Computed values

ScNbB2 (Pmn21), (100) facet, 7.9-Å-thick slab
functional: MACE-MPA-0 (machine-learned potential)
surface energy: 2.3 J/m²